Calculated properties

Rh2 Ta1 W5 (P-4m2); r2SCAN+SOC (remark: doubtful: it includes the strain energy of another functional's geometry); formation energy: 0.02 eV/atom